Relaxed structures from a DFT study of Pb on Hf's site in HfZrO4 (P21)

They can include metastable forms and reference structures, such as a clean host or a free molecule. Learned potentials proposed many of the starting structures, and made any amorphous part.

A periodic cell (Hf15O64PbZr16, charge -1, net moment 1 μB), relaxed in HSE06:
96
Lattice="-0.0046 0 10.5321 10.0993 0 5.2652 -0.0023 10.1551 5.266" pbc="T T T"
O 2.235 0.801 2.036
Zr 1.172 2.561 2.475
Zr 3.891 0.022 2.822
O 2.883 3.275 3.355
O 0.212 1.28 3.88
O 5.247 1.29 3.864
O 0.193 6.336 3.865
O 0.188 3.817 4.065
O 2.9 0.728 4.614
O 7.901 0.731 4.567
O 2.884 5.782 4.57
Hf 3.877 2.55 5.101
Hf 1.183 0.011 5.435
Hf 6.232 0.002 5.442
Hf 1.181 5.083 5.445
O 2.184 3.259 5.964
O 7.245 3.275 5.969
O 2.204 8.118 6.021
O 4.865 1.285 6.485
O 4.859 6.347 6.478
O 9.805 1.351 6.585
O 4.872 3.814 6.684
O 2.16 0.715 7.224
O 7.196 0.689 7.205
O 2.134 5.713 7.24
O 7.219 5.797 7.199
Zr 6.251 2.549 7.73
Zr 1.177 2.56 7.73
Zr 6.216 7.632 7.731
Zr 1.171 7.601 7.753
Zr 3.897 0.026 8.052
Zr 8.936 0.021 8.064
Zr 3.865 5.081 8.073
Zr 8.925 5.092 8.068
O 2.888 3.263 8.612
O 7.941 3.259 8.602
O 7.88 8.335 8.615
O 2.866 8.356 8.627
O 0.06 1.356 9.008
O 5.309 1.298 9.123
O 0.168 6.354 9.14
O 5.227 6.365 9.124
O 0.193 3.834 9.334
O 5.25 3.838 9.324
O 0.187 8.9 9.328
O 5.235 8.898 9.325
O 7.93 0.73 9.833
O 3.048 0.782 9.795
O 2.861 5.824 9.835
O 7.911 5.809 9.828
Hf 8.933 2.541 10.367
Hf 3.899 2.577 10.371
Hf 3.87 7.628 10.365
Hf 8.917 7.611 10.371
Hf 6.221 0.021 10.692
Hf 1.171 5.094 10.714
Hf 6.227 5.095 10.711
O 2.201 3.29 11.241
O 7.243 3.285 11.236
O 7.218 8.334 11.232
O 2.184 8.349 11.254
O 4.887 1.302 11.748
O 9.921 1.275 11.711
O 9.897 6.321 11.746
O 4.857 6.358 11.744
O 9.908 3.805 11.948
O 4.861 8.886 11.937
O 4.883 3.831 11.956
O 9.851 8.815 11.993
O 7.216 0.74 12.449
O 2.167 5.806 12.471
O 7.221 5.806 12.462
Zr 6.234 2.56 13.003
Zr 1.166 7.64 12.998
Zr 6.233 7.633 12.999
Zr 8.9 0.008 13.305
Zr 3.859 5.085 13.337
Zr 8.915 5.085 13.34
O 7.909 3.292 13.882
O 7.911 8.334 13.889
O 2.858 8.362 13.902
O 5.233 6.354 14.384
O 0.105 8.835 14.494
O 5.238 3.822 14.595
O 5.247 8.905 14.571
O 7.904 5.821 15.101
Hf 8.931 2.532 15.627
Hf 3.892 7.601 15.612
Hf 8.913 7.638 15.627
Pb 1.247 10.123 15.935
Hf 6.23 5.076 15.972
O 7.226 8.361 16.511
O 9.902 6.376 17.018
O 9.93 3.856 17.209
O 4.847 8.907 17.197
O 9.9 8.903 17.182

A periodic cell (Hf15O64PbZr16, charge -2), relaxed in HSE06:
96
Lattice="-0.0046 0 10.5321 10.0993 0 5.2652 -0.0023 10.1551 5.266" pbc="T T T"
O 2.282 0.868 2.094
Zr 1.174 2.558 2.477
Zr 3.889 0.031 2.827
O 2.882 3.296 3.371
O 0.237 1.273 3.891
O 5.254 1.297 3.866
O 0.203 6.308 3.869
O 0.185 3.807 4.072
O 2.925 0.721 4.649
O 7.898 0.726 4.573
O 2.894 5.769 4.572
Hf 3.88 2.553 5.102
Hf 1.189 0.011 5.43
Hf 1.186 5.076 5.446
O 2.182 3.245 5.959
O 7.249 3.279 5.961
O 2.216 8.006 6.053
O 4.87 1.291 6.492
O 4.853 6.341 6.476
O 9.74 1.401 6.65
O 4.873 3.815 6.681
O 2.152 0.709 7.236
O 7.187 0.667 7.202
O 7.215 5.792 7.201
O 2.111 5.66 7.262
Zr 1.18 2.557 7.728
Zr 6.265 2.552 7.723
Zr 1.16 7.592 7.739
Zr 6.198 7.634 7.729
Zr 3.914 0.049 8.065
Zr 8.946 0.021 8.055
Zr 3.86 5.081 8.073
Zr 8.927 5.087 8.068
O 2.893 3.275 8.607
O 7.949 3.257 8.601
O 7.819 8.346 8.628
O 2.852 8.369 8.636
O -0.002 1.389 8.958
O 5.404 1.313 9.125
O 0.16 6.352 9.144
O 5.221 6.372 9.127
O 0.198 3.835 9.341
O 5.258 3.852 9.319
O 0.188 8.899 9.319
O 5.221 8.901 9.328
O 3.15 0.843 9.747
O 7.958 0.714 9.84
O 2.86 5.832 9.836
O 7.909 5.808 9.825
Hf 8.94 2.53 10.369
Hf 3.916 2.584 10.361
Hf 3.862 7.637 10.364
Hf 8.917 7.609 10.365
Hf 6.228 0.028 10.683
Hf 1.17 5.101 10.717
Hf 6.23 5.102 10.713
Hf 6.23 10.15 10.709
O 2.215 3.304 11.242
O 7.25 3.288 11.232
O 7.205 8.322 11.226
O 2.177 8.343 11.259
O 4.904 1.311 11.747
O 9.931 1.269 11.697
O 9.892 6.297 11.738
O 4.853 6.358 11.741
O 4.856 8.883 11.933
O 4.899 3.839 11.965
O 9.905 3.791 11.952
O 9.8 8.766 12.018
O 7.22 0.747 12.443
O 2.168 5.81 12.473
O 7.223 5.808 12.462
Zr 6.238 2.562 13.003
Zr 1.148 7.647 12.998
Zr 6.23 7.639 12.995
Zr 3.855 5.083 13.338
Zr 8.916 5.08 13.341
O 7.9 3.307 13.885
O 7.889 8.331 13.903
O 2.841 8.378 13.919
O 5.234 6.357 14.382
O 0.039 8.773 14.416
O 5.242 3.825 14.596
O 5.244 8.912 14.566
O 7.902 5.821 15.103
Hf 8.935 2.521 15.63
Hf 3.883 7.597 15.609
Hf 8.909 7.647 15.619
Pb 1.271 10.132 15.894
Hf 6.23 5.078 15.971
O 7.219 8.359 16.513
O 9.896 6.386 17.021
O 9.889 8.909 17.148
O 9.943 3.879 17.206
O 4.836 8.912 17.191
Zr 8.894 10.148 18.56

A periodic cell (Hf15O64PbZr16, charge +1, net moment 1 μB), relaxed in HSE06 with forces of up to 0.12 eV/Å left:
96
Lattice="-0.0046 0 10.5321 10.0993 0 5.2652 -0.0023 10.1551 5.266" pbc="T T T"
O 2.214 0.749 1.983
Zr 1.176 2.566 2.467
O 2.876 3.258 3.356
O 0.168 1.262 3.827
O 5.21 1.278 3.867
O 0.182 6.357 3.852
O 0.188 3.812 4.055
O 7.909 0.741 4.556
O 2.865 5.806 4.552
O 2.83 0.753 4.682
Hf 3.875 2.567 5.111
Hf 6.233 0.003 5.431
Hf 1.169 5.094 5.424
O 2.183 3.281 5.989
O 7.237 3.268 5.969
O 2.21 8.248 5.995
O 4.849 1.27 6.501
O 9.903 1.284 6.469
O 4.864 6.35 6.473
O 4.865 3.812 6.675
O 2.243 0.748 7.133
O 7.202 0.719 7.195
O 2.152 5.77 7.201
O 7.224 5.798 7.186
Zr 1.139 2.643 7.741
Zr 6.239 2.561 7.731
Zr 6.237 7.614 7.741
Zr 1.178 7.59 7.754
Zr 3.863 5.086 8.065
Zr 8.921 5.089 8.06
Zr 3.903 10.146 8.075
O 2.86 3.285 8.618
O 7.929 3.259 8.603
O 7.931 8.341 8.607
O 2.857 8.366 8.628
O 0.151 1.313 9.017
O 5.261 1.278 9.146
O 0.164 6.345 9.126
O 5.221 6.354 9.115
O 0.178 3.832 9.316
O 5.229 3.816 9.316
O 0.155 8.87 9.315
O 5.234 8.891 9.332
O 2.871 0.767 9.734
O 7.921 0.722 9.83
O 2.844 5.832 9.816
O 7.903 5.816 9.816
Hf 8.918 2.539 10.353
Hf 3.876 2.569 10.37
Hf 3.86 7.613 10.367
Hf 8.914 7.609 10.365
Hf 1.091 10.12 10.639
Hf 6.239 0.012 10.724
Hf 1.17 5.087 10.709
Hf 6.219 5.077 10.689
O 2.19 3.285 11.244
O 7.231 3.27 11.233
O 2.176 8.354 11.243
O 7.239 8.355 11.234
O 4.853 1.277 11.738
O 9.944 1.282 11.711
O 4.856 6.343 11.732
O 9.9 6.343 11.74
O 4.862 3.812 11.939
O 9.894 3.83 11.934
O 4.883 8.873 11.946
O 9.904 8.857 11.963
O 7.213 5.796 12.44
O 7.213 0.74 12.46
O 2.168 5.804 12.457
Zr 6.221 2.556 12.997
Zr 1.194 7.621 12.993
Zr 6.245 7.595 12.987
Zr 8.904 0.018 13.311
Zr 3.861 5.079 13.324
Zr 8.898 5.097 13.328
Zr 8.893 10.154 13.316
Zr 4.005 10.119 13.363
O 7.913 3.275 13.87
O 7.916 8.326 13.87
O 2.878 8.372 13.881
O 5.224 6.348 14.375
O 5.234 3.817 14.584
O 0.171 8.899 14.57
O 5.258 8.891 14.593
O 7.891 5.818 15.085
Hf 8.915 2.543 15.612
Hf 3.888 7.588 15.617
Hf 8.894 7.6 15.632
Hf 6.219 5.075 15.968
Pb 1.211 10.116 15.976
O 7.235 8.36 16.517
O 9.906 6.36 17.009
O 9.909 3.82 17.203
O 4.862 8.897 17.221
O 9.919 8.9 17.21

A periodic cell (Hf15O64PbZr16, charge +1, net moment 1 μB), relaxed in HSE06 with forces of up to 0.13 eV/Å left:
96
Lattice="-0.0046 0 10.5321 10.0993 0 5.2652 -0.0023 10.1551 5.266" pbc="T T T"
Zr 1.126 2.644 2.465
O 2.852 3.308 3.36
O 0.223 1.265 3.819
O 0.178 6.299 3.835
O 5.303 1.265 3.866
O 0.175 3.805 4.04
O 2.857 0.76 4.471
O 2.852 5.824 4.536
O 7.954 0.704 4.572
Hf 3.873 2.545 5.074
Hf 1.184 0.007 5.407
Hf 1.175 5.08 5.427
O 7.224 3.241 5.978
O 2.206 3.27 5.971
O 2.18 8.135 6.024
O 4.867 1.244 6.423
O 4.844 6.319 6.45
O 9.872 1.337 6.559
O 4.864 3.775 6.686
O 7.17 0.681 7.218
O 2.139 5.707 7.224
O 7.214 5.795 7.161
O 2.196 0.743 7.265
Zr 6.217 2.512 7.734
Zr 1.18 2.578 7.715
Zr 1.185 7.585 7.743
Zr 6.223 7.585 7.7
Zr 8.901 5.083 8.041
Zr 8.924 0.018 8.066
Zr 3.856 5.044 8.051
Zr 4.025 10.125 8.127
O 7.919 3.251 8.582
O 7.84 8.325 8.594
O 2.866 8.391 8.617
O 2.87 3.214 8.693
O 0.066 1.335 8.97
O 4.971 1.252 9.133
O 5.21 6.339 9.094
O 0.158 6.352 9.12
O 0.195 3.827 9.326
O 5.28 3.817 9.317
O 0.188 8.904 9.317
O 5.244 8.877 9.324
O 7.858 0.785 9.786
O 2.845 5.834 9.802
O 7.89 5.794 9.79
Hf 8.861 7.543 10.345
Hf 3.864 7.59 10.339
Hf 8.914 2.546 10.351
Hf 3.936 2.685 10.471
Hf 6.216 0.002 10.679
Hf 1.161 5.11 10.688
Hf 6.227 5.101 10.699
Hf 6.282 10.144 10.689
O 2.88 0.869 10.922
O 7.259 3.313 11.245
O 7.217 8.314 11.226
O 2.211 3.402 11.301
O 2.242 8.411 11.275
O 9.944 1.27 11.663
O 9.901 6.317 11.726
O 4.862 6.355 11.726
O 5.022 1.352 11.76
O 9.908 3.804 11.925
O 4.886 3.852 11.949
O 4.89 8.854 11.912
O 9.824 8.807 11.98
O 2.478 0.944 12.307
O 7.254 0.748 12.43
O 7.234 5.808 12.44
O 2.183 5.873 12.436
Zr 6.266 2.573 12.999
Zr 1.158 7.62 12.969
Zr 6.258 7.597 13.008
Zr 3.922 10.071 13.171
Zr 3.836 5.097 13.331
Zr 8.924 5.077 13.323
O 7.93 3.289 13.894
O 7.913 8.355 13.884
O 2.797 8.475 13.957
O 5.212 6.344 14.366
O 0.023 8.745 14.424
O 5.223 3.808 14.577
O 5.233 8.891 14.55
O 7.882 5.826 15.073
Hf 8.921 2.533 15.61
Hf 3.87 7.598 15.613
Hf 8.906 7.626 15.608
Pb 0.998 9.991 15.832
Hf 6.223 5.051 15.953
O 7.233 8.38 16.496
O 9.899 6.374 16.997
O 9.919 8.895 17.148
O 9.906 3.854 17.19
O 4.861 8.895 17.186
Zr 8.882 10.142 18.511

A periodic cell (Hf15O64PbZr16, charge +2), relaxed in DD-RSH-CAM with forces of up to 0.15 eV/Å left:
96
Lattice="-0.0046 0 10.5321 10.0993 0 5.2652 -0.0023 10.1551 5.266" pbc="T T T"
O 2.131 0.7 1.896
Zr 1.381 2.424 2.712
O 2.954 3.345 3.408
O 0.116 1.204 3.867
O 5.19 1.263 3.851
O 0.163 6.322 3.85
O 0.201 3.78 4.094
O 2.722 0.895 4.439
O 7.882 0.74 4.512
O 2.851 5.83 4.528
Hf 3.909 2.56 5.136
Hf 1.193 5.099 5.457
O 2.225 3.324 6.014
O 7.227 3.273 5.971
O 2.215 8.226 6.013
O 4.883 1.246 6.456
O 4.882 6.328 6.459
O 9.821 2.104 6.653
O 4.881 3.788 6.71
O 7.258 0.727 7.176
O 2.206 0.762 7.15
O 2.17 5.824 7.21
O 7.258 5.82 7.175
Zr 1.191 2.539 7.726
Zr 6.244 2.522 7.749
Zr 6.229 7.596 7.724
Zr 1.178 7.64 7.78
Zr 3.863 5.076 8.048
Zr 8.875 5.057 8.135
Zr 3.879 10.131 8.079
O 7.898 3.29 8.648
O 7.891 8.343 8.624
O 2.802 3.329 8.682
O 2.837 8.396 8.659
O 0.111 1.266 9.093
O 5.209 1.272 9.098
O 0.179 6.341 9.107
O 5.214 6.347 9.098
O 0.14 3.811 9.319
O 5.209 3.817 9.327
O 5.206 8.895 9.334
O 0.145 8.838 9.378
O 2.911 0.782 9.757
O 7.841 0.758 9.846
O 2.854 5.843 9.808
O 7.895 5.828 9.8
Hf 8.892 7.609 10.346
Hf 8.912 2.527 10.387
Hf 3.872 2.565 10.367
Hf 3.881 7.602 10.372
Hf 1.275 4.989 10.66
Hf 6.222 5.052 10.698
Hf 1.172 10.122 10.711
Hf 6.23 10.133 10.704
O 7.227 3.276 11.236
O 2.221 3.277 11.347
O 2.233 8.388 11.27
O 7.268 8.375 11.27
O 9.908 1.231 11.734
O 4.83 1.263 11.743
O 4.89 6.344 11.729
O 9.915 6.433 11.748
O 4.874 3.811 11.947
O 4.893 8.866 11.95
O 9.931 9.122 11.947
O 9.924 3.821 11.951
O 2.231 5.82 12.419
O 7.249 5.834 12.416
O 7.201 0.726 12.451
Zr 6.18 2.521 12.971
Zr 1.222 7.548 13.001
Zr 6.231 7.593 12.991
Zr 3.899 5.101 13.329
Zr 8.933 5.122 13.298
Zr 3.884 10.14 13.292
Zr 8.797 10.071 13.474
O 7.855 3.324 13.791
O 7.912 8.302 13.932
O 2.832 8.38 13.909
O 5.232 6.347 14.371
O 5.254 3.812 14.603
O 0.141 8.841 14.554
O 5.222 8.88 14.587
O 7.899 5.783 15.066
Hf 8.763 2.551 15.406
Hf 3.894 7.575 15.617
Hf 8.926 7.511 15.687
Pb 1.29 10.029 15.859
Hf 6.237 5.057 15.969
Hf 6.185 10.128 15.984
O 7.249 8.354 16.524
O 9.934 6.129 16.997
O 9.862 3.556 17.241
O 9.927 8.778 17.234
O 4.858 8.871 17.226
Zr 8.886 10.105 18.541

A periodic cell (Hf15O64PbZr16, charge +1, net moment 1 μB), relaxed in DD-RSH-CAM with forces of up to 0.23 eV/Å left:
96
Lattice="-0.0046 0 10.5321 10.0993 0 5.2652 -0.0023 10.1551 5.266" pbc="T T T"
Zr 1.125 2.637 2.475
O 2.829 3.33 3.38
O 0.203 1.256 3.804
O 5.286 1.254 3.846
O 0.162 6.285 3.813
O 0.163 3.792 4.053
O 2.842 0.774 4.464
O 2.833 5.846 4.519
O 7.933 0.724 4.554
Hf 3.868 2.534 5.076
Hf 1.18 5.066 5.422
O 2.223 3.287 5.989
O 7.24 3.258 5.993
O 2.204 8.163 6.047
O 4.879 1.234 6.408
O 4.86 6.312 6.428
O 9.884 1.33 6.545
O 4.878 3.767 6.703
O 7.234 5.814 7.144
O 7.188 0.7 7.2
O 2.156 5.726 7.208
O 2.213 0.762 7.257
Zr 6.22 2.502 7.739
Zr 1.183 2.565 7.718
Zr 1.191 7.571 7.746
Zr 6.228 7.573 7.703
Zr 3.851 5.032 8.046
Zr 8.894 5.07 8.034
Zr 8.918 0.008 8.06
Zr 4.012 10.104 8.128
O 7.902 3.269 8.595
O 2.845 8.405 8.634
O 7.817 8.353 8.61
O 2.854 3.232 8.707
O 0.051 1.328 8.955
O 4.957 1.252 9.109
O 0.141 6.342 9.1
O 5.19 6.335 9.071
O 0.181 3.819 9.34
O 5.268 3.815 9.331
O 0.174 8.895 9.333
O 5.222 8.87 9.341
O 7.841 0.8 9.77
O 7.87 5.813 9.768
O 2.825 5.85 9.784
Hf 8.857 7.53 10.349
Hf 3.858 7.577 10.347
Hf 8.909 2.533 10.356
Hf 3.938 2.679 10.477
Hf 1.165 5.098 10.687
Hf 6.234 5.089 10.694
Hf 6.284 10.133 10.684
Hf 1.185 10.151 10.67
O 2.862 0.886 10.939
O 7.237 8.332 11.24
O 7.274 3.329 11.259
O 2.231 3.423 11.324
O 2.26 8.431 11.292
O 9.959 1.265 11.649
O 5.04 1.348 11.737
O 4.88 6.344 11.705
O 9.917 6.309 11.706
O 9.923 3.797 11.941
O 4.909 8.843 11.929
O 4.895 3.84 11.96
O 9.845 8.801 11.997
O 2.49 0.967 12.325
O 7.28 0.774 12.414
O 7.259 5.832 12.419
O 2.205 5.897 12.42
Zr 6.268 2.557 13
Zr 1.161 7.612 12.976
Zr 6.264 7.586 13.011
Zr 3.92 10.06 13.163
Zr 3.826 5.085 13.325
Zr 8.921 5.065 13.316
O 7.909 3.31 13.906
O 7.895 8.375 13.897
O 2.785 8.489 13.966
O 5.194 6.337 14.34
O 0.015 8.734 14.441
O 5.208 3.799 14.591
O 5.221 8.886 14.566
O 7.862 5.846 15.053
Hf 8.915 2.519 15.608
Hf 3.869 7.588 15.611
Hf 8.902 7.616 15.609
Pb 1.007 9.976 15.838
Hf 6.229 5.039 15.947
Hf 6.221 10.145 15.945
O 7.254 8.398 16.514
O 9.915 6.37 16.979
O 9.923 3.85 17.209
O 4.881 8.889 17.205
O 9.935 8.889 17.168
Zr 8.878 10.13 18.511

A periodic cell (Hf15O64PbZr16), relaxed in DD-RSH-CAM with forces of up to 0.18 eV/Å left:
96
Lattice="-0.0046 0 10.5321 10.0993 0 5.2652 -0.0023 10.1551 5.266" pbc="T T T"
O 2.216 0.767 1.946
Zr 1.182 2.547 2.474
O 2.857 3.285 3.357
O 0.161 1.271 3.827
O 5.216 1.27 3.829
O 0.163 6.352 3.832
O 0.169 3.814 4.076
O 7.882 0.757 4.537
O 2.85 5.819 4.541
O 2.849 0.755 4.55
Hf 3.866 2.528 5.098
Hf 1.183 5.07 5.438
O 2.206 3.293 5.982
O 7.257 3.291 5.988
O 2.217 8.268 6.011
O 4.879 1.267 6.452
O 9.909 1.278 6.467
O 4.885 6.342 6.452
O 4.888 3.803 6.706
O 2.188 0.746 7.177
O 7.235 0.736 7.178
O 2.18 5.792 7.192
O 7.246 5.827 7.172
Zr 1.183 2.539 7.73
Zr 6.236 2.53 7.736
Zr 6.238 7.611 7.734
Zr 1.187 7.588 7.763
Zr 3.861 5.067 8.063
Zr 8.913 5.077 8.059
Zr 3.879 10.147 8.072
O 2.852 3.287 8.629
O 7.904 3.286 8.617
O 2.851 8.367 8.632
O 7.908 8.357 8.623
O 0.102 1.309 9.031
O 5.205 1.27 9.093
O 0.152 6.342 9.104
O 5.21 6.347 9.093
O 0.162 3.818 9.344
O 5.218 3.812 9.346
O 5.221 8.886 9.341
O 0.163 8.885 9.351
O 2.881 0.761 9.795
O 7.882 0.762 9.803
O 2.836 5.84 9.809
O 7.889 5.831 9.807
Hf 3.869 2.547 10.372
Hf 8.915 2.534 10.361
Hf 3.868 7.605 10.363
Hf 8.903 7.594 10.372
Hf 1.176 5.068 10.7
Hf 6.229 5.071 10.702
Hf 1.18 10.146 10.697
Hf 6.232 10.146 10.699
O 2.205 3.301 11.258
O 7.254 3.3 11.254
O 2.21 8.374 11.261
O 7.248 8.367 11.252
O 4.882 1.278 11.718
O 9.927 1.267 11.694
O 4.876 6.345 11.719
O 9.921 6.334 11.724
O 4.882 3.809 11.965
O 9.929 3.802 11.964
O 4.883 8.879 11.963
O 9.915 8.851 11.988
O 7.233 0.756 12.432
O 2.188 5.824 12.443
O 7.241 5.828 12.438
Zr 6.229 2.539 12.999
Zr 1.188 7.614 12.998
Zr 6.235 7.611 13
Zr 8.895 0.003 13.305
Zr 3.855 5.07 13.328
Zr 8.906 5.071 13.326
Zr 3.86 10.143 13.307
Zr 8.905 10.151 13.336
O 7.891 3.297 13.888
O 2.851 8.364 13.895
O 7.9 8.359 13.891
O 5.21 6.343 14.358
O 5.212 3.808 14.609
O 0.149 8.891 14.598
O 5.223 8.885 14.597
O 7.882 5.837 15.074
Hf 8.911 2.529 15.615
Hf 3.882 7.592 15.618
Hf 8.909 7.607 15.633
Hf 6.231 5.058 15.966
Pb 1.211 10.111 15.97
Hf 6.217 10.15 15.959
O 7.254 8.382 16.525
O 9.927 6.351 16.987
O 9.931 3.814 17.234
O 4.88 8.887 17.228
O 9.933 8.885 17.234

A periodic cell (Hf15O64PbZr16, charge -1, net moment 1 μB), relaxed in DD-RSH-CAM with forces of up to 0.14 eV/Å left:
96
Lattice="-0.0046 0 10.5321 10.0993 0 5.2652 -0.0023 10.1551 5.266" pbc="T T T"
O 2.263 0.825 2.014
Zr 1.179 2.547 2.478
Zr 3.887 0.008 2.821
O 2.861 3.298 3.373
O 5.229 1.282 3.842
O 0.177 6.327 3.843
O 0.197 1.27 3.857
O 0.17 3.806 4.085
O 2.882 0.747 4.598
O 7.88 0.75 4.551
O 2.865 5.804 4.555
Hf 3.872 2.537 5.105
Hf 1.187 5.068 5.442
O 2.202 3.278 5.982
O 7.264 3.293 5.986
O 2.225 8.148 6.042
O 4.88 1.275 6.468
O 4.878 6.339 6.457
O 9.825 1.34 6.566
O 4.891 3.805 6.708
O 2.18 0.737 7.207
O 7.217 0.712 7.189
O 2.155 5.735 7.223
O 7.241 5.821 7.184
Zr 1.181 2.545 7.732
Zr 6.256 2.533 7.734
Zr 6.222 7.619 7.734
Zr 1.178 7.588 7.755
Zr 3.89 0.012 8.052
Zr 8.933 0.008 8.059
Zr 3.86 5.067 8.071
Zr 8.92 5.078 8.065
O 2.865 3.286 8.628
O 7.92 3.28 8.617
O 2.844 8.38 8.645
O 7.857 8.361 8.632
O 0.039 1.351 8.986
O 5.292 1.286 9.101
O 0.15 6.346 9.117
O 5.209 6.358 9.101
O 5.231 3.829 9.346
O 0.17 8.892 9.345
O 5.215 8.89 9.347
O 0.174 3.826 9.355
O 7.915 0.75 9.814
O 3.021 0.801 9.774
O 2.841 5.845 9.819
O 7.893 5.828 9.811
Hf 8.927 2.527 10.369
Hf 3.892 2.565 10.375
Hf 3.863 7.614 10.37
Hf 8.91 7.597 10.374
Hf 6.23 0.008 10.688
Hf 1.175 5.082 10.713
Hf 6.233 5.082 10.71
Hf 6.233 10.143 10.707
Hf 1.185 10.152 10.697
O 7.236 8.354 11.249
O 2.219 3.312 11.26
O 7.261 3.304 11.252
O 2.201 8.369 11.271
O 4.906 1.295 11.726
O 9.94 1.268 11.689
O 4.875 6.349 11.723
O 9.916 6.312 11.725
O 4.899 3.823 11.979
O 9.925 3.796 11.97
O 9.867 8.803 12.014
O 4.879 8.878 11.961
O 7.239 0.764 12.432
O 7.244 5.829 12.446
O 2.189 5.83 12.457
Zr 6.238 2.546 13.005
Zr 1.169 7.629 13
Zr 6.238 7.62 13.003
Zr 3.852 5.073 13.335
Zr 8.911 5.072 13.336
O 7.886 3.315 13.896
O 2.839 8.382 13.915
O 7.889 8.359 13.903
O 5.215 6.346 14.36
O 0.09 8.825 14.511
O 5.219 3.815 14.616
O 5.229 8.897 14.592
O 7.885 5.841 15.084
Hf 8.925 2.517 15.627
Hf 3.887 7.589 15.614
Hf 8.908 7.627 15.627
Pb 1.253 10.108 15.935
Hf 6.237 5.062 15.97
O 7.246 8.381 16.527
O 9.92 6.371 16.998
O 9.95 3.851 17.234
O 4.868 8.9 17.221
O 9.917 8.896 17.203
Zr 8.891 10.15 18.567

A periodic cell (Hf15O64PbZr16, charge -2), relaxed in DD-RSH-CAM:
96
Lattice="-0.0046 0 10.5321 10.0993 0 5.2652 -0.0023 10.1551 5.266" pbc="T T T"
O 2.314 0.894 2.069
Zr 1.178 2.545 2.483
Zr 3.886 0.017 2.828
O 2.86 3.318 3.39
O 5.237 1.289 3.845
O 0.188 6.294 3.846
O 0.225 1.261 3.871
O 0.168 3.795 4.091
O 2.906 0.74 4.633
O 7.877 0.745 4.559
O 2.874 5.791 4.558
Hf 3.876 2.54 5.107
Hf 1.191 5.06 5.442
O 2.199 3.261 5.979
O 7.269 3.297 5.979
O 2.241 8.033 6.076
O 4.882 1.278 6.475
O 4.871 6.334 6.455
O 9.753 1.398 6.64
O 4.892 3.805 6.705
O 2.17 0.729 7.219
O 7.205 0.688 7.187
O 2.131 5.679 7.246
O 7.237 5.816 7.186
Zr 1.183 2.542 7.731
Zr 6.27 2.533 7.726
Zr 1.168 7.58 7.741
Zr 6.203 7.622 7.731
Zr 8.945 0.011 8.048
Zr 3.907 0.035 8.065
Zr 3.855 5.067 8.07
Zr 8.923 5.074 8.065
O 2.868 3.3 8.625
O 7.93 3.277 8.614
O 7.793 8.374 8.643
O 2.83 8.394 8.655
O 5.388 1.297 9.103
O 0.143 6.343 9.121
O 5.202 6.366 9.102
O 5.24 3.844 9.341
O 0.171 8.891 9.335
O 0.178 3.825 9.363
O 5.199 8.894 9.351
O 3.126 0.865 9.719
O 7.946 0.734 9.822
O 7.891 5.827 9.808
O 2.84 5.853 9.821
Hf 8.937 2.517 10.372
Hf 3.909 2.574 10.367
Hf 3.855 7.624 10.37
Hf 8.91 7.594 10.368
Hf 6.237 0.016 10.677
Hf 1.175 5.089 10.716
Hf 6.236 5.089 10.712
Hf 6.233 10.134 10.709
Hf 1.189 10.152 10.69
O 7.268 3.307 11.247
O 7.222 8.34 11.243
O 2.233 3.328 11.26
O 2.192 8.364 11.277
O 4.925 1.304 11.723
O 9.95 1.263 11.677
O 4.872 6.35 11.72
O 9.911 6.288 11.717
O 4.917 3.833 11.989
O 9.923 3.783 11.974
O 9.815 8.753 12.035
O 4.874 8.873 11.957
O 7.244 0.77 12.424
O 7.246 5.83 12.447
O 2.189 5.836 12.46
Zr 6.243 2.548 13.004
Zr 1.148 7.637 13
Zr 6.235 7.625 12.999
Zr 3.848 5.071 13.336
Zr 8.914 5.067 13.337
O 7.878 3.329 13.898
O 2.821 8.396 13.931
O 7.869 8.358 13.915
O 10.079 1.383 14.206
O 5.216 6.348 14.358
O 0.02 8.756 14.425
O 5.224 3.816 14.618
O 5.224 8.904 14.587
O 7.884 5.842 15.086
Hf 8.928 2.507 15.633
Hf 3.879 7.584 15.61
Hf 8.905 7.637 15.618
Pb 1.276 10.115 15.888
Hf 6.238 5.064 15.969
O 7.24 8.38 16.528
O 9.914 6.383 17
O 9.965 3.879 17.233
O 4.859 8.907 17.215
O 9.904 8.903 17.166
Zr 8.887 10.133 18.558
